Simulation summary

PbCuBS3 in C2/m
functional: r2SCAN
density: 4.66 g/cm³
energy above competing phases: 38 meV/atom
cohesive energy: 4.11 eV/atom

LiNb3N4 in Pnnm
functional: r2SCAN
net moment: 0.00 μB per atom

LiMg2NiO4 in P4/mmm
functional: r2SCAN+U
calculated band gap: 0.00 eV

MgAlB4 in P6/mmm
functional: PBE
shear modulus: 130 GPa
Young's modulus: 311 GPa